Compound & System & Functional & Remark & Isotropic hyperfine constant a$_{iso}$ of ¹³⁹La [MHz] & b(¹³⁹La) (A∥ = a$_{iso}$ + 2b) [MHz] \\
\hline
hexagonal lanthanum oxide & substitutional Sc on the La site, charge -1, spin 1/2, about Cs symmetry, nucleus: La with 7 O at 2.36 to 2.87 Å, 3.8 Å from the atom with the most spin, mean of 2 alike & PBEsol on HSE06 geometries & hardly checked against measurements for such a metal; the cell is far too small for this state; the orbital term is left out, and may be large; the isotropic part lacks core polarization & -0.83 & 3.79 \\